Calculated properties

At the r2SCAN on HSE06 geometries level, a vacancy of Ti in tetragonal SrTiO3 (I4/mcm) (charge -3, spin 1/2, about C1 symmetry, nucleus: Sr with 12 O at 2.44 to 2.97 Å, 2.44 Å from the atom with the most spin, mean of 2 alike) (remark: this charge is never the stable one; some of the distortion may be the host's own) shows a nuclear quadrupole coupling constant of ⁸⁷Sr of -32.5 MHz and a spin density integrated over the atom's Voronoi cell of -0.004 electrons.